alpha-Si3N4, Er(Si) center, substitutional on Wyckoff letter c (multiplicity 6), nitrogen coordination number 4, mean neighbour distance 1.74 Å | r2SCAN meta-GGA | non-4f unpaired-electron count for net charge +1: 0.0 | non-4f unpaired-electron count for net charge 0: 1 | non-4f unpaired-electron count for net charge -1: 0.0
dysprosium oxide [Ia-3], boron incorporated on the dysprosium sublattice, at the 8a Wyckoff position with 6 O nearest neighbours, average distance 2.28 Å | r2SCAN meta-GGA | non-4f unpaired-electron count for net charge +4: 0.0 | non-4f unpaired-electron count for net charge +3: 1 | non-4f unpaired-electron count for net charge +2: 0.0 | non-4f unpaired-electron count for net charge +1: 1 | non-4f unpaired-electron count for net charge 0: 0.0 | non-4f unpaired-electron count for net charge -1: 1